{"formula": "(10-12)-oriented Sc4SbTe3 surface", "sg": "P6_3/mmc, no. 194", "xc": "DFT-r2SCAN", "E_surf [J m-2]": 0.77}
{"formula": "(02-21)-oriented Sc9Al3O2 surface", "sg": "P-3m1, no. 164", "xc": "r2SCAN+rVV10", "vacuum work function [eV]": 3.88}
{"formula": "Ag8Hg3MnGe4O16", "sg": "Imm2, no. 44", "xc": "HSEsol", "magnetic moment per atom [Bohr magnetons per atom]": 0.16}
{"formula": "Pd5GaAl2", "sg": "I4/mmm", "case": "(101) surface", "xc": "DFT-r2SCAN", "E_surf [J m-2]": 1.46}